Calculated properties

| formula | symmetry | case | functional | tensile surface stress averaged over directions [N/m] |
|---|---|---|---|---|
| (100) LuNi4Au surface | F-43m | outermost layer a half-occupied layer of Au, subsurface 2 Ni | DFT (r2SCAN) | 1.3 |